Calculated properties

[rev-vdW-DF2] surface step Pt(PF3)* → Pt* + PF3* on the Si-terminated (011) facet of PtSi (axis convention b < a < c) at 10.1 Si/nm² precoverage, 1.58 nm² cell (remark: this method puts whole depositions too far uphill; the surface itself rearranges): energy of reaction with all species adsorbed separately = 0.78 eV
[BEEF-vdW on rev-vdW-DF2 geometries] pristine (110) face of NiAl, ordered monolayer of the phosphonic acid C8H19O3P (R-PO(OH)2 → RPO3* + H2, R = octyl), 3.46 molecules per nm², 2 per cell (remark: not checked against measurements): substrate workfunction (WF) before SAM deposition = 4.91 eV
[r2SCAN + harmonic transition-state theory] orthorhombic NiSi in Pnma, #62, diffusion of interstitial C, in the fastest direction, along [100], under 1 bar each of CH4 and H2, as if the solution stayed dilute and no compound formed (remark: not checked against measurements; one hop wasn't confirmed by a DFT saddle, so a barrier may be higher; reaching this path from the most stable site may cost more): log₁₀ of the permeability Φ (atoms m⁻¹ s⁻¹) at 100 °C = -40.8, log₁₀ of the permeability Φ (atoms m⁻¹ s⁻¹) at 400 °C = -10.2, log₁₀ of the permeability Φ (atoms m⁻¹ s⁻¹) at 800 °C = 4.2
[r2SCAN] In-Ga-Zn oxide (amorphous, 1:4:1 metal atomic ratio), Ga atom (bonded to 5 O; to 4 O without the defect; 3.77 Å from the defect) at interstitial H (charge -1; as H on metal; nearest metals Ga at 1.6 Å, Ga at 1.8 Å, Zn at 2.8 Å, Ga at 3.1 Å and In at 3.2 Å) (remark: not checked against measurements; a learned potential made the glass; usually not the lowest form at this charge; without the cell's charged background, about 0.2 eV higher per unit of positive charge; with the core hole its sign may differ): initial-state contribution to the Ga 1s binding energy shift from the average over Ga atoms in the defect-free film = -0.01 eV, initial-state chemical shift of the Ga 1s XPS binding energy from the same atom's defect-free value = -0.45 eV
[r2SCAN molecular dynamics] monolayer MoS2, one impact of a neutral 25 eV F atom, incident along the normal, on a line that passes 1.44 Å from S at the top and 1.89 Å from S at the top, slab at 0 K, depths below the host's highest atom, negative above it (remark: one trajectory, not a mean): substrate kinetic energy Ek at 0.6 fs = 0.00 eV, substrate kinetic energy Ek at 4.5 fs = 0.00 eV, substrate kinetic energy Ek at 8.4 fs = 0.00 eV, substrate kinetic energy Ek at 12.3 fs = 0.01 eV, substrate kinetic energy Ek at 16.3 fs = 0.09 eV, substrate kinetic energy Ek at 20.8 fs = 1.00 eV
[HSE06] alpha-GaN, pair made of Sc on the Ga site and a Ga monovacancy, in its lowest form at each charge (remark: the spin is unsure; not checked against measurements): (0/-1) charge transition level above the VBM at -1.5% hydrostatic volume change = 1.324 eV, (0/-1) charge transition level above the VBM at +1.5% hydrostatic volume change = 1.346 eV, thermodynamic transition level ε(0/-1) relative to the valence band maximum under -2% biaxial strain in the (001) plane = 1.251 eV, thermodynamic transition level ε(0/-1) relative to the valence band maximum under +2% biaxial strain in the (001) plane = 1.232 eV, Fermi level above EV at which the stable charge state changes between 0 and -1, for the lowest-energy defect orientation at -1% strain under uniaxial stress along [100] = 1.286 eV, Fermi level above EV at which the stable charge state changes between 0 and -1, for the lowest-energy defect orientation at +1% strain under uniaxial stress along [100] = 1.307 eV
[r2SCAN] F at the Σ19 (116)[1-10] symmetric tilt grain boundary in bcc W, one solute atom per 0.62 nm² (remark: only its sign was checked against measurements; the host has moments that may be an artifact): Rice-Wang change in work of separation per solute atom, solute left in its as-cleaved position (negative if embrittling) = -3.02 eV, areal change in separation energy caused by the solute, with no solute rearrangement to other sites on the fracture surface = -0.78 J/m²
[HSE06 ΔSCF] Al2O3/As-terminated In0.5Ga0.5As(001), As atom (bonded to 1 S at 2.39 Å, 1 Ga at 2.60 Å and 1 In at 2.69 Å; bonded to the added S; 0.9 Å into the In0.5Ga0.5As from the interface) at an As dangling bond (backed by one As, one Ga and one In) with S in place of the As (charge 0; 1.3 Å into the In0.5Ga0.5As from the interface) in a stack (remark: atoms' shifts narrowly missed their lab check; one small model of the interface; the alloy is an ordered stand-in): defect-induced shift in the As 3d binding energy of the same atom = 0.38 eV
[G0W0@ωB97X-D3(BJ)//ωB97X-D3(BJ)] gaseous Zr(OH), name: hydroxozirconium (remark: not checked against measurements): EB of occupied level 1 (numbered from the HOMO, degenerate levels grouped) = 6.0 eV, EB of occupied level 2 (numbered from the HOMO, degenerate levels grouped) = 6.5 eV, EB of occupied level 3 (numbered from the HOMO, degenerate levels grouped) = 7.1 eV, EB of occupied level 4 (numbered from the HOMO, degenerate levels grouped) = 12.7 eV, EB of occupied level 5 (numbered from the HOMO, degenerate levels grouped) = 17.4 eV, EB of occupied level 6 (numbered from the HOMO, degenerate levels grouped) = 30.4 eV
[r2SCAN] indium gallium oxide (amorphous, 1 In per 1 Ga), In atom (bonded to 6 O; 2.36 Å from the defect) at an O vacancy (charge +2; the missing O was bonded to 3 In and 1 Ga; nearest metals In at 2.4 Å, In at 2.4 Å, Ga at 2.5 Å, In at 2.6 Å and Ga at 3.1 Å) (remark: not checked against measurements; a learned potential made the glass; includes a lasting rearrangement of the glass; without the cell's charged background, about 0.2 eV higher per unit of positive charge; with the core hole its sign may differ): initial-state contribution to the In 1s binding energy shift from the average over In atoms in the defect-free film = 0.41 eV, initial-state chemical shift of the In 1s XPS binding energy from the same atom's defect-free value = 0.20 eV
[HSE06-D3(BJ)//r2SCAN+rVV10] MgCl2(10-14), ligand transfer Cl* + CF3COOH → CF3COO* + HCl, which hands CF3COO to a top Mg atom (originally bonded to 5 Cl), 1.56 nm² cell (remark: r2SCAN+rVV10 missed its lab check on barriers; a lower path may exist): reaction barrier with respect to the adsorbed reactant = 0.73 eV, transition state energy with respect to the separated reactants = -0.26 eV, reverse barrier height referenced to the adsorbed products = 0.11 eV, max_(i<j) (Ej − Ei) along the reaction path, including desorption = 0.95 eV
[HSE06] As vacancy in the interfacial region between HfO2 and the In-terminated InAs(001) substrate, 5.0 Å into the InAs from interface 1, the upper cation-terminated (001) face of InAs against HfO2, at a site bonded to 4 In (remark: one site in one model; this method missed its lab check): a_iso (115In, atom with the most spin, q = 0) = 3350.9 MHz
[RPBE on rescaled r2SCAN geometries] TiSi2 in Cmcm, N trapped at a vacancy of Si, the lowest of the inequivalent Si sites, N next to 3 Si and 2 Ti, including the vacancy's formation, N taken from NH3 with release of H2, removed Si referred to the pure element (remark: not checked against measurements): E_sol (no ZPE) = 2.45 eV, energy of dissolution (r2SCAN ZPVE included) = 2.05 eV
[optB86b-vdW on r2SCAN geometries] Mo in Im-3m, K migration by the vacancy mechanism, on Mo's site, paired with a vacancy of Mo (remark: not checked against measurements): migration energy for three-dimensional diffusion = 1.85 eV, maximum saddle-point energy of the dopant-moving jumps, with the lowest dopant–vacancy pair as zero = 1.85 eV, solute–vacancy binding energy (positive = attractive) = 1.06 eV
[HISS] an O vacancy holding one H in amorphous In-W oxide (In:W = 14:1), 10 sampled sites that can trap electrons, Fermi level at the conduction band minimum (remark: a learned potential made the glass; not checked against measurements; single trapped electrons weren't searched, and may be lower in hybrids): percentage of sites whose stable charge state is +1 = 100 %
[LAK on r2SCAN geometries] amorphous In-Ga-Zn oxide (In:Ga:Zn = 3:2:1), Ga atom (bonded to 4 O at 1.81 to 1.91 Å), defect-free, quenched sample 8 (remark: such values missed their lab check; a learned potential made the glass): ⁷¹Ga quadrupole coupling C_Q (eQV_zz/h) = 21.6 MHz
[HSE06 on r2SCAN+rVV10 geometries] Ca-doped polar orthorhombic Hf0.5Zr0.5O2 (Pca2₁) with Ca on 6.25% of cation sites and charge-compensating vacancies on 3.12% of O sites, (111) film at 0% biaxial strain, one quasi-random Hf15Zr15Ca2O62 cell, uniform polarization reversal with oxygen crossing the cation planes, through Pbcm: theoretical energy gap (at the transition state) = 4.84 eV
[rev-vdW-DF2] bare anatase TiO2(101), ordered monolayer of the carboxylic acid C7HF5O2 (R-COOH → RCOO* + H*, R = pentafluorophenyl, H* on a surface anion), 3.45 molecules per nm², 2 per cell (remark: this kind of calculation missed its lab check; such changes were mostly too negative): work function change upon coating (vacuum level shift, no band bending) = -0.01 eV
[r2SCAN-D4//ωB97X-D3(BJ)] the gas-phase dissociation Cu(acac)(NMe3) → Cu(acac) + NMe3, acac: acetylacetonato (remark: not checked against measurements): BDE(0 K) = 1.44 eV
[harmonic transition-state theory on RPBE//rev-vdW-DF2] the reaction SiHCl3* → SiHCl2* + Cl* on Si-terminated CoSi2(111) precovered with 1.8 PF3 per nm², 1.12 nm² cell: log10(k_rev/s⁻¹) at 300 °C, per site at unit coverages = -2.8, log10 of the probability of reaction per impinging gas molecule at 300 °C, provided the layer does not block it = -19.1
[LAK on r2SCAN geometries] In-Ga-Zn oxide (amorphous, 3:1:1 metal atomic ratio), In atom (neighbours O at 2.08, 2.08, 2.10, 2.18 and 2.34 Å; nearest metal Zn at 3.13 Å; 4.15 Å from the defect) at an O vacancy holding one H (charge 0; as H on metal; the missing O was bonded to 2 In and 2 Zn; nearest metals Zn at 1.8 Å, In at 2.1 Å, Zn at 2.5 Å, In at 2.5 Å and Zn at 3.7 Å) (remark: not checked against measurements; a learned potential made the glass; it may ionize in a larger cell; the isotropic part lacks core polarization; this form is never the stable one in HSE06): Fermi contact term for ¹¹⁵In = 110 MHz, smallest-magnitude eigenvalue of the In-115 hyperfine matrix = 108 MHz, middle eigenvalue of the In-115 hyperfine matrix (ordered by magnitude) = 108 MHz, ¹¹⁵In A-tensor principal value (largest by absolute value) = 113 MHz
[r2SCAN] missing O atom near the interface of amorphous ZrO2 with amorphous Al2O3, 0.6 Å into the amorphous ZrO2 from interface 1, at a site bonded to 3 Zr (remark: one site in one model; not converged with the cell's size; a lower structure may be missing; the same calculation in HSE06 missed its lab check): effective correlation energy U_eff at charge state +1 = 0.06 eV
[harmonic transition-state theory on r2SCAN+rVV10//rev-vdW-DF2] AlCl3* + CuI* → AlCl3I* + Cu* step on the (101) facet of θ-phase CuAl2 with Al/Cu termination (remark: the same calculation in rev-vdW-DF2 missed its lab check on barriers; only an estimate, as no saddle converged; further bonds break past the saddle): 200 °C forward rate constant per site at unit coverages, log10(k/s⁻¹) = 1.7, 300 °C forward rate constant per site at unit coverages, log10(k/s⁻¹) = 3.6, 400 °C forward rate constant per site at unit coverages, log10(k/s⁻¹) = 4.9, log10(k_rev/s⁻¹) at 300 °C, per site at unit coverages = 11.0
[r2SCAN+rVV10] Hf0.5Zr0.5O2:La,H (antipolar Pbca, La = 3.12% of cations, H = 1.56% of anions), stress-free, one quasi-random Zr16Hf15LaO63H cell: effective coordination number of O = 3.4, mean interatomic distance from O to its bonded neighbors = 2.143 Å, effective coordination number of H = 2.9, mean interatomic distance from H to its bonded neighbors = 2.103 Å